Within HISS, C6H4F8N2O6 in P-1, no. 2 (at a pressure of 0.5 GPa) (remark: doubtful) is found to have a hole effective mass (harmonic mean over directions) of 5.271 m₀.
Within PBEsol, Ga2Zn2YNa in P-3m1, no. 164 is found to have an average volume per atom of 19.8 Å^3/atom.